Calculated properties

DFT-PBEsol predicts that NbTaN₂ (100) [Imm2, #44] (film 8.8 angstroms in thickness) has a density of states within about 0.2 eV of the Fermi level of 0.529 states/eV per atom.
DFT-PBE gives AlCoW (0001) [P3₁12, #151] (film 6.4 angstroms in thickness) a density of states within about 0.2 eV of the Fermi level of 0.590 states/eV per atom.
DFT-r2SCAN predicts that face-centered cubic Al (111) (film 7.0 angstroms in thickness) (remark: doubtful) has a density of states within about 0.2 eV of the Fermi level of 0.306 states/eV per atom.
r²SCAN+rVV10 gives the (11-20) surface of WC-type NbN [P-6m2] (5.9 Å film) a density of states within about 0.2 eV of the Fermi level of 0.596 states/eV per atom.
DFT-PBE gives a (001) film of InTe (about 9 Å thick, with Cd for the outermost In) a density of states within about 0.2 eV of the Fermi level of 0.396 states/eV per atom.
DFT (LDA) predicts that NiTeSe [P3m1, #156] has a density of states within about 0.2 eV of the Fermi level of 0.479 states/eV per atom and a mean Fermi velocity of 5.607 10⁵ m/s.
DFT-PBE gives TiHfSi₄ (110) [F222, #22] (film 4.2 angstroms in thickness) a density of states within about 0.2 eV of the Fermi level of 0.462 states/eV per atom.
DFT (LDA) predicts that the (11-20) surface of TiP-type ZrAs [P63/mmc] (7.6 Å film) has a density of states within about 0.2 eV of the Fermi level of 0.582 states/eV per atom.
DFT-PBEsol gives B1 ScSb (001) (film 11.5 angstroms in thickness) a density of states within about 0.2 eV of the Fermi level of 0.196 states/eV per atom.
DFT (LDA) predicts that the (010) surface of Ta2AsP [Imm2] (6.7 Å film) (remark: doubtful) has a density of states within about 0.2 eV of the Fermi level of 0.464 states/eV per atom.
DFT-PBE predicts that WTi₂Si₆ [C2/m, #12] has a density of states within about 0.2 eV of the Fermi level of 0.387 states/eV per atom.
DFT-PBEsol predicts that Al₂FeMn (110) [P4/mmm, #123] (film 8.1 angstroms in thickness) has a density of states within about 0.2 eV of the Fermi level of 0.898 states/eV per atom, a spin polarisation near the Fermi level of -52.86 % and a largest spin moment on one atom of 2.740 μB.
DFT-PBEsol predicts that the (001) surface of Nb2W [Fmmm] (20.6 Å film) has a density of states within about 0.2 eV of the Fermi level of 0.891 states/eV per atom.
DFT-PBEsol gives rock-salt ZrC a density of states within about 0.2 eV of the Fermi level of 0.156 states/eV per atom and a mean Fermi velocity of 5.601 10⁵ m/s.
PW91 gives PdPtGeSi (010) [Pmc2₁, #26] (film 6.1 angstroms in thickness) a density of states within about 0.2 eV of the Fermi level of 0.417 states/eV per atom.
DFT-PBE gives the (11-20) surface of TaNbC2 [R-3m] (4.7 Å film) a density of states within about 0.2 eV of the Fermi level of 0.596 states/eV per atom.